DFT results

Crystal & Space group & System & Method & Remark & net spin moment [Bohr magnetons per atom] & expt. \\
\hline
hexagonal Fe$_3$Mo & P6$_3$/mmc & (0001) surface plane, 6.1 Å thick film & GGA-PBEsol & - & 0.9 & - \\
L10 NiFe & P4/mmm & (110) surface, 10.5 Å film & r²SCAN & - & 1.8 & - \\
α-MnTe & - & (10$\bar{1}$0) surface plane, 7.3 Å thick film & LDA & not the ground state & 2.0 & - \\
fct FePt & - & (101) surface plane, 8.7 Å thick film & GGA-PBE & - & 1.7 & - \\
trigonal CoNi$_2$ & P$\bar{3}$m1 & (0001) surface plane, 12.0 Å thick film & LDA & - & 1.0 & - \\
CoFe & - & thin film exposing the (110) face, with a thickness of about 10 Å & GGA-PBE & - & 2.2 & - \\
IrRu & - & thin film exposing the (0001) face, ~9 Å thick ({0001} of the parent hexagonal lattice), outermost Ir replaced by Co & GGA-PBEsol & - & 0.8 & - \\
MnBi2Te4 & R-3m & - & vdW-DF-C09 & - & 0.7 & - \\
Ni2MnGa & I4/mmm & (100) surface, 7.5 Å film & LDA & - & 1.1 & - \\
tetragonal MgNi$_4$O$_8$Zn & I$\bar{4}$ & - & rSCAN & - & 0.3 & - \\
ClCrI$_2$ & - & nanosheet & revPBE & - & 0.8 & - \\
tetragonal GdP$_2$Pd$_2$ & I4/mmm & (100) surface plane, 8.2 Å thick film & PBE+U & - & 1.4 & - \\
trigonal CrNaS$_2$ & P$\bar{3}$m1 & (11$\bar{2}$0) surface plane, 5.3 Å thick film & LDA & - & 0.5 & - \\
ScTiBiAlO6 & R3 & - & GGA-PBEsol & - & 0.1 & - \\
monoclinic F$_6$K$_2$MgMn & C2/m & (110) surface plane, 6.2 Å thick film & LDA & - & 0.5 & - \\
orthorhombic MnNbP & Pnma & (010) surface plane, 3.6 Å thick film & GGA-PBE & - & 0.5 & - \\
tetragonal CoMnV$_2$ & P4/mmm & (110) surface plane, 6.1 Å thick film & r²SCAN & doubtful & 0.1 & - \\
PtNi2 & Immm & (001) surface, 7.7 Å film & GGA-PBE & - & 0.6 & - \\
MoTa2VO8 & Cm & - & HSE & - & 0.2 & - \\
KRb3NiHgO4 & Amm2 & - & GGA-PBE & - & 0.2 & - \\
orthorhombic CoFe$_2$Ni & Pmmm & (110) surface plane, 6.2 Å thick film & GGA-PBEsol & - & 2.0 & - \\
trigonal FeMnTe$_2$ & P$\bar{3}$m1 & (11$\bar{2}$0) surface plane, 4.1 Å thick film & GGA-PBEsol & - & 1.5 & - \\
orthorhombic Cu$_2$MnSn & Cmcm & - & GGA-PBEsol & - & 0.8 & Cu2MnSn (L21, Fm-3m): saturation moment per atom = 1.03 μB (spontaneous magnetisation at 4.2 or 5 K) \\
hexagonal CuFeY$_3$ & P6$_3$/m & - & MS2 & - & 0.1 & - \\